{"formula": "Sc2VAsO8", "sg": "I-4m2", "xc": "LDA+U", "remark": "doubtful: it includes the strain energy of another functional's geometry", "mixing enthalpy with respect to I41/amd ScVO4 and I41/amd ScAsO4 [meV per atom]": 0.929}
{"formula": "hexagonal titanium copper telluride (Ti6CuTe2)", "sg": "P-62m", "xc": "SevenNet-0 (machine-learned potential)", "single-crystal elastic constant C44 [GPa]": 42.08, "Poisson's ratio (Voigt–Reuss–Hill average)": 0.368, "polycrystalline longitudinal elastic wave velocity vl [km s⁻¹]": 5.082, "aggregate shear-wave velocity VS [km s⁻¹]": 2.321, "θD from elastic constants [K]": 297.9}
{"formula": "TaSn3S2Se6", "sg": "P3m1", "xc": "rVV10", "electronic density of states near the Fermi level (within about 0.4 eV) [states/eV per atom]": 0.266}
{"formula": "Na2TlPO4", "sg": "I-42m", "case": "(100) surface, 5.6 Å film", "xc": "r²SCAN", "electron affinity [eV]": 2.03}
{"formula": "tetragonal Ir2Pt intermetallic", "sg": "I4/mmm", "case": "Ga-for-Pt substitution (GaPt), substituted fraction x = 1/9", "xc": "r²SCAN", "ΔE_sub [eV]": -1.08}
{"formula": "rhombohedral scandium zirconium selenide (ScZr4Se8)", "sg": "R-3m", "case": "neutral Zr vacancy (VZr) (site 2 of 2), 26-atom host supercell", "xc": "r²SCAN+SOC", "electronic density of states near the Fermi level (within about 0.4 eV) [states/eV per atom]": 0.356}
{"formula": "cubic magnesium ruthenium rhodium silicide (MgRuRhSi)", "sg": "F-43m", "case": "(110) surface plane, 8.4 Å thick layer", "xc": "DFT-LDA", "remark": "doubtful", "electronic density of states near the Fermi level (within about 0.2 eV) [states/eV per atom]": 0.628}
{"formula": "tetragonal NiAgCu5 intermetallic", "sg": "I4mm", "case": "(100) surface plane, 3.9 Å thick layer", "xc": "HSE", "remark": "doubtful", "workfunction [eV]": 4.18}